Simulation summary

Task: estimate the optB88-vdW//r²SCAN+rVV10 result for an inhibitor layer of tris(dimethylamino)(methyl)silane (bound by SiMe(NMe2)3 → SiC5H15N2* + C2H6N*) on W(110) (clean surface) (simulation cell cross-section 1.48 nm²) (remark: r2SCAN+rVV10 missed its lab check on layers' densities and losses).
Answer: differential adsorption reaction energy per molecule, 0 → 0.7 molecules/nm² (negative = exothermic) -3.45 eV, differential adsorption reaction energy per molecule, 0.7 → 1.3 molecules/nm² (negative = exothermic) -2.29 eV and differential adsorption reaction energy per molecule, 1.3 → 2 molecules/nm² (negative = exothermic) 4.09 eV

Task: estimate the HISS result for Al-site Sb (SbAl) in α-Al2O3 [R-3c] (spin state with total moment 0 μB for defect charge +2 and 1 μB for defect charge +1) (remark: one charge is never the lowest (negative U); such values missed their lab check).
Answer: full width at half maximum of the emission band at 0 K for electron capture at charge +2 0.86 eV and spectral width of the emission at T = 0 K (h⁺ capture, initial q = +1) 0.81 eV

Q: What does GGA-PBEsol give for Mg on In's site in wurtzite InN [P63mc] (charge -1)?
A: The distance between Mg and its 4 nearest N neighbours is 2.10 Å.

Task: estimate the PBEsol on r²SCAN+rVV10 geometries result for Sn-substituted perovskite CaTiO3 (3 Sn on Ti sites per 8 formula units) (one quasirandom arrangement, vanishing stress tensor, sp. gr. P1, pseudocubic directions labeled so that a ≤ b ≤ c) (remark: not checked against measurements).
Answer: ⟨Z*_aa⟩ of Ti 6.46 e, average Born effective charge of Ti along the b axis 6.39 e, ⟨Z*_cc⟩ of Ti 5.86 e, ⟨Z*_aa⟩ of O -2.70 e, average Born effective charge of O along the b axis -2.71 e and ⟨Z*_cc⟩ of O -2.68 e

Q: What does rev-vdW-DF2//r²SCAN+rVV10 give for initially bare amorphous InGaZnO4, after replacing 3.4 O per nm² by 2 Cl each (1.16 nm² cell) (remark: a rebuilt layer, which a real surface needn't reach; one patch of a glass that a learned potential made)?
A: The vacuum-level shift ΔE_vac from the unmodified surface, with the slab-interior potential as reference is 0.41 eV.

Task: estimate the RPBE//rev-vdW-DF2 result for BHCl2 adsorbed on Rh(211) (remark: the same calculation in rev-vdW-DF2 missed its lab check; some starts fell apart, so it may be short-lived).
Answer: energy of adsorption (negative = exothermic) -1.10 eV and formation energy w.r.t. HCl(g) + BH3(g) + H2(g) -2.72 eV

Q: What does r²SCAN ΔSCF on HSE06+D3(BJ) geometries give for an Al atom (bonded to 5 O at 1.77 to 2.01 Å; 4.8 Å into the amorphous Al2O3 from the interface) in a stack of amorphous Al2O3 film on a monolayer of MoS2 (remark: atoms' shifts narrowly missed their lab check; one small model of the interface; the frozen core made Al's shifts 12% off in test molecules)?
A: The Al 2p chemical shift from the average binding energy in the bulk-like region of the amorphous Al2O3 is 0.24 eV.

Task: estimate the r²SCAN+rVV10 result for w-Al0.67Sc0.33N:B with B at 8.33% of cation sites ((0001)-oriented film at -1% epitaxial strain, biaxial, one Al28Sc16B4N48 special quasirandom structure, uniform switching through the hexagonal layered (h-BN-type) phase).
Answer: half the switched polarization along c 105.1 μC/cm2, average anion displacement relative to the cations 0.973 Å and path-averaged dynamical charge of the anion -3.00 e